| formula | system | functional | remark | 0 K thermochemical limit for the reaction [eV] |
|---|---|---|---|---|
| gas-phase ion-pair formation e⁻ + NMe2Pr → nPr⁻ + NMe2⁺ (rearranged) + e⁻ | parent molecule: N,N-dimethylpropylamine | PBE0-D3(BJ)//ωB97X-D3(BJ) | not checked against measurements | 9.19 |
| dissociative electron attachment to gas-phase W(CO)4(py) yielding W(CO)4⁻ and pyridine | py: pyridine | PBE0-D3(BJ)//ωB97X-D3(BJ) | not checked against measurements | -0.25 |
| the gas-phase dissociative ionization e⁻ + TePhCl → TeCl + Ph⁺ + 2 e⁻ | - | B2GP-PLYP-D3(BJ)//ωB97X-D3(BJ) | not checked against measurements | 10.94 |
| gas-phase dissociative ionization e⁻ + Si(NMe2)2 → Si(NMe2) + NMe2⁺ (rearranged) + 2 e⁻ | - | PBE0-D3(BJ)//ωB97X-D3(BJ) | not checked against measurements | 9.26 |
| the gas-phase dissociative ionization e⁻ + BMe2(hfac) → BMe(hfac) + CH3⁺ + 2 e⁻ | hfac: hexafluoroacetylacetonato | ωB97M-V//ωB97X-D3(BJ) | not checked against measurements | 11.42 |
| the gas-phase dissociative ionization e⁻ + ScCl2(OSiMe3) → ScCl2 + OSiMe3⁺ (rearranged) + 2 e⁻ | - | B2GP-PLYP-D3(BJ)//ωB97X-D3(BJ) | not checked against measurements | 12.01 |
| dissociative electron attachment to gas-phase Cr(CO)4(PF3) producing Cr(CO)4⁻ and PF3 | - | PBE0-D3(BJ)//ωB97X-D3(BJ) | not checked against measurements | -0.18 |
| the gas-phase dissociative ionization e⁻ + NbCl5(NCMe) → NbCl4(NCMe)⁺ + Cl + 2 e⁻ | NCMe: acetonitrile | B2GP-PLYP-D3(BJ)//ωB97X-D3(BJ) | not checked against measurements | 9.91 |
| gas-phase dissociative electron attachment e⁻ + CrO2H(NMe2) → Cr(O)H(NMe2) + O⁻ | - | B2GP-PLYP-D3(BJ)//ωB97X-D3(BJ) | not checked against measurements; the double hybrid and the other functionals disagree; spin-contaminated | 5.43 |
| gas-phase dissociative electron attachment e⁻ + Ru(NH2)(hfac)(CO)2 → Ru(hfac)(CO)2⁻ + NH2 | hfac: hexafluoroacetylacetonato | B2GP-PLYP-D3(BJ)//ωB97X-D3(BJ) | not checked against measurements | -0.85 |
| gas-phase ion-pair formation e⁻ + PdCp2 → PdCp⁺ + Cp⁻ + e⁻ | - | r2SCAN-D4//ωB97X-D3(BJ) | not checked against measurements; a ground state's spin is unsure | 7.74 |
| the gas-phase dissociative ionization e⁻ + La(SiMe3)Cl2 → LaCl2 + SiMe3⁺ + 2 e⁻ | - | PBE0-D3(BJ)//ωB97X-D3(BJ) | not checked against measurements | 8.49 |
| the gas-phase dissociative ionization e⁻ + BMe2(tBu) → BMe2⁺ + tBu + 2 e⁻ | - | B2GP-PLYP-D3(BJ)//ωB97X-D3(BJ) | not checked against measurements | 9.88 |
| gas-phase dissociative ionization e⁻ + Cr(C2Me2)(CO)4 → Cr(CO)4 + MeC≡CMe⁺ + 2 e⁻ | C2Me2: 2-butyne | B2GP-PLYP-D3(BJ)//ωB97X-D3(BJ) | not checked against measurements | 11.56 |
| gas-phase dissociative ionization e⁻ + AsH(NEt2)2 → As(NEt2)2⁺ + H + 2 e⁻ | - | PBE0-D3(BJ)//ωB97X-D3(BJ) | not checked against measurements | 8.36 |
| gas-phase dissociative electron attachment e⁻ + TiCl3(hmds) → TiCl2(hmds) + Cl⁻ | hmds: bis(trimethylsilyl)amido | ωB97M-V//ωB97X-D3(BJ) | not checked against measurements | 0.17 |
| formation of Cl⁻ and neutral SbCl2(thf) by DEA to SbCl3(thf) in the gas phase | thf: tetrahydrofuran | PBE0-D3(BJ)//ωB97X-D3(BJ) | not checked against measurements | -0.10 |
| the gas-phase dissociative electron attachment e⁻ + HfF4(OH2) → HfF4⁻ + H2O | - | CCSD(T)//ωB97X-D3(BJ) | not checked against measurements | 0.33 |
| the gas-phase ion-pair formation e⁻ + SbCl3(OMe2) → SbCl2(OMe2)⁺ + Cl⁻ + e⁻ | - | r2SCAN-D4//ωB97X-D3(BJ) | not checked against measurements | 6.58 |
| fragmentation of vapor-phase C2F5CH2OH on electron capture into a structurally rearranged CF3CF2CHOH⁻ ion and a neutral hydrogen atom | parent molecule: 2,2,3,3,3-pentafluoro-1-propanol | CCSD(T)//ωB97X-D3(BJ) | not checked against measurements | 0.45 |
| reaction ReOF4(g) + e⁻ → ReOF3(g) + F⁻(g) | - | CCSD(T)//ωB97X-D3(BJ) | not checked against measurements; some of this molecule's thresholds have a large triples correction | 1.34 |
| gas-phase dissociative ionization e⁻ + MoO2Cl(NMe2) → MoO2(NMe2)⁺ + Cl + 2 e⁻ | - | CCSD(T)//ωB97X-D3(BJ) | not checked against measurements; some of this molecule's thresholds have a large triples correction | 12.23 |
| gas-phase dissociative ionization e⁻ + SiMe2(NMe2) → SiMe2 + NMe2⁺ (rearranged) + 2 e⁻ | - | ωB97M-V//ωB97X-D3(BJ) | not checked against measurements | 8.53 |
| gas-phase dissociative electron attachment e⁻ + ScCp2H → ScCp2⁻ + H | - | B2GP-PLYP-D3(BJ)//ωB97X-D3(BJ) | not checked against measurements; a ground state's spin is unsure | 2.98 |
| gas-phase dissociative electron attachment e⁻ + Nb(SiMe3)F4 → Nb(SiMe3)F3⁻ + F | - | ωB97M-V//ωB97X-D3(BJ) | not checked against measurements | 3.86 |
| dissociative electron attachment to gas-phase Pt(CO)2(py) yielding Pt(CO)2⁻ and pyridine | py: pyridine | B2GP-PLYP-D3(BJ)//ωB97X-D3(BJ) | not checked against measurements | -0.15 |
| gas-phase ion-pair formation e⁻ + SiCl2(OSiMe3) → SiCl(OSiMe3)⁺ + Cl⁻ + e⁻ | - | CCSD(T)//ωB97X-D3(BJ) | not checked against measurements | 7.98 |
| the gas-phase dissociative electron attachment e⁻ + V(NtBu)F3 → VF3 + NtBu⁻ | - | r2SCAN-D4//ωB97X-D3(BJ) | not checked against measurements | 3.91 |
| gas-phase dissociative electron attachment e⁻ + Hdmamp → (CH3)2NCHC(CH3)2OH⁻ + H | parent molecule: 1-dimethylamino-2-methyl-2-propanol | CCSD(T)//ωB97X-D3(BJ) | not checked against measurements | 3.65 |
| gas-phase dissociative ionization e⁻ + NbF5(NMe3) → NbF4(NMe3) + F⁺ + 2 e⁻ | - | B2GP-PLYP-D3(BJ)//ωB97X-D3(BJ) | not checked against measurements | 22.76 |
| the gas-phase dissociative electron attachment e⁻ + Si(allyl)Cl3 → Si(allyl)Cl2⁻ + Cl | - | CCSD(T)//ωB97X-D3(BJ) | not checked against measurements | 2.39 |
| gas-phase dissociative electron attachment e⁻ + V(O)Et3 → V(O)Et2 + C2H5⁻ | - | r2SCAN-D4//ωB97X-D3(BJ) | not checked against measurements | 2.52 |